First-principles data

1. baddeleyite-type HfO2, defect pair of a Nb dopant on a Hf site and a H interstitial defect (Nb(Hf)–H(i)), net spin moment: 0 μB for charge +2, 1 μB for charge +1, metastable defect configuration for charge +1: HSE06 (remark: the pair isn't bound at some charges; such values missed their lab check) PL band width W(0 K) for electron capture by the +2 state 0.57 eV
2. Si(100)-(2×1) passivated with one H per dimer atom (two per dimer), etch step (*Si)2(*SiH)SiF + HF(g) + H2O(g) → (*Si)2SiF2 + *SiH2 + H2O(g) (HF breaking the Si-Si dimer bond, with H2O as the proton's relay), 1.18 nm² surface cell: transition-state theory on HSE06-D3(BJ)//r2SCAN+rVV10 (remark: r2SCAN+rVV10 missed its lab check on barriers) log10 k_ads→TS (s⁻¹) at 25 °C, adsorbed state as reactant -7.1, log10 k_ads→TS (s⁻¹) at 250 °C, adsorbed state as reactant 0.9
3. clean GaN(10-10), etch step CF3I(g) → CF3 (on 1 Ga) + I (on 1 Ga), where the CF3 is held only through its F, with no bond from its C to the surface (CF3I breaking its C-I bond), 0.99 nm² surface cell: HSE06-D3(BJ)//r2SCAN+rVV10 (remark: a far lower form of the product probably exists) calculated thin-slab energy gap with the products still on the surface, taking surface states into account 1.84 eV
4. [VO(H2O)5]²⁺ + C2H3O2⁻ = [VO(C2H3O2)(H2O)4]⁺ + H2O (aqueous), ligand, in any protonation state: acetate: PBE0-D3(BJ)/SMD//B3LYP-D4 with no outer waters (remark: the same calculation in ωB97M-V/SMD missed its lab check; the method's mean absolute error on like measurements is 10.0 log units) common logarithm of the equilibrium binding constant at 25 °C 13.3
5. rock-salt MgO, defect pair of a F dopant on an O site and a Mg vacancy (F(O)–V(Mg)), charge +1, spin 1, about Cs symmetry, nucleus: O with 5 Mg at 2.13 to 2.24 Å, 2.96 Å from the atom with the most spin: HSE06 (remark: HSE06, which gave the structure, may spread the hole too far) p contribution to the site's PAW-sphere spin magnetisation 0.594 electrons
6. amorphous gallium-zinc oxide (2:1 Ga:Zn), O atom (bonded to 2 Ga and 1 Zn; to 2 Ga and 2 Zn without the defect; 2.90 Å from the defect) at an O vacancy (charge 0; the missing O was bonded to 3 Ga; nearest metals Ga at 1.6 Å, Ga at 1.7 Å, Zn at 3.4 Å, Zn at 3.4 Å and Ga at 3.5 Å): r2SCAN (remark: such values missed their lab check; a learned potential made the glass; includes a lasting rearrangement of the glass) ¹⁷O NMR quadrupolar coupling parameter C_Q 4.15 MHz, quadrupolar asymmetry 0.88
7. reaction Ir(EtCp)(chd)* → Ir(cyclo[C(CHCH3)CHCHCHCH])(chd)* + H* on Ir(211) precovered with 7.7 NH per nm², 1.82 nm² cell, chd: 1,3-cyclohexadiene: optB88-vdW//rev-vdW-DF2 (remark: the same calculation in rev-vdW-DF2 missed its lab check on clean surfaces' barriers) transition-state energy referenced to the vapour-phase reactant -0.77 eV
8. gas-phase product complex Hf(N(CH3)2)3(CH3O)·HN(CH3)2 from the protonolysis Hf(N(CH3)2)4 + CH3OH, total electron spin 0: PW6B95-D3(BJ)//ωB97X-D3(BJ) (remark: not checked against measurements) ΔH_298 with respect to the isolated reactants -134.4 kJ mol⁻¹
9. cubic GaAs, Na dopant on a Ga site (Na(Ga)), μ_tot(q = -1) = 1 μB, μ_tot(q = -2) = 0 μB: DD-r2SCAN (−/2−) charge transition level above the VBM 0.52 eV, (−/2−) charge transition level below the CBM 0.83 eV
10. ZrSi2 (space group Cmcm), O trapped at a vacancy of Si, the lowest of the inequivalent Si sites, O next to 1 Si and 2 Zr: r2SCAN+rVV10 on rescaled r2SCAN geometries (remark: not checked against measurements) binding energy of interstitial oxygen to the vacancy excluding ZPE (positive for attraction) 1.14 eV, vacancy trap binding energy for the oxygen interstitial (attraction positive, r2SCAN ZPVE included) 1.15 eV
11. Ta(110) (clean surface), surface Ta atom (bonded to 10 Ta, and to 2 C and Hf of the adsorbate; 0.1 Å above the adsorbate-free surface's top heavy atom) beside intact adsorbed HfCp(NMe2)3, at a coverage of 0.81/nm²: r2SCAN ΔSCF on r2SCAN+rVV10 geometries (remark: its lab check passed, but had no case like this; partly dissociated, with a bond stretched by over 18%) Ta 4f7/2 binding energy (referenced to the Fermi level, calibrated to one measured line) 22.02 eV, ΔEB(Ta 4f7/2) relative to the substrate line 0.45 eV, initial-state contribution to the Ta 4f7/2 core-level shift relative to the substrate peak 0.45 eV, Ta 4f7/2 XPS shift due to final-state effects, measured from the substrate's own peak 0.00 eV
12. α-cristobalite SiO2(101) with 4.9 single silanols per nm², band of the Ru-C stretch of CH bonded to two C and Ru (2 modes per cell) at the reacting site before the step O-Ru(EtCp)* + N2H4 → O-Ru(NHNH2)* + EtCpH (earlier: Ru(EtCp)(dmpd) binds at O-H and loses dmpd as Hdmpd; dmpd = 2,4-dimethylpentadienyl), 1.6 nm² cell: rev-vdW-DF2 (remark: not checked against measurements; less sure, as it couples to atoms that were held) integrated IR absorption intensity per cell, polarised along the surface normal 7.7 km/mol